First-principles data

At the HSEsol level, Fe$_3$CoPd$_2$Ni$_6$ (P4mm) (+1.5% biaxial strain in the (110) plane) shows a calculated energy gap of 0.00 eV.